DFT results

Calculations on CaTiV(PO4)3 in Cc with HSE06 yield a calculated Eg (direct) of 2.62 eV.

With HSE06, we obtain for MnReF6 in R-3 a calculated Eg (direct) of 4.82 eV.

With HSE06, we obtain for TiThBa2S6 in No. 12 a calculated Eg (direct) of 1.70 eV, a calculated band gap including spin-orbit coupling of 1.70 eV and a calculated minimum vertical band gap in the presence of SOC of 1.70 eV.

Calculations on HfMgNa2Se4 in No. 10 with HSE06 yield a calculated Eg (direct) of 1.71 eV, a calculated band gap including spin-orbit coupling of 1.56 eV and a calculated minimum vertical band gap in the presence of SOC of 1.56 eV.

With HSE06, we obtain for CoZnSi2O6 in No. 15 a calculated Eg (direct) of 4.58 eV.

With r2SCAN, we obtain for OsRb6F12 in No. 148 a calculated Eg (direct) of 0.07 eV and a calculated band gap including spin-orbit coupling of 0.07 eV.

Calculations on CuNbS3 in Pnma with HSE06 yield a calculated Eg (direct) of 1.03 eV and a calculated band gap including spin-orbit coupling of 1.01 eV.

With HSE06, we obtain for RhAgF7 in No. 62 a calculated Eg (direct) of 1.95 eV.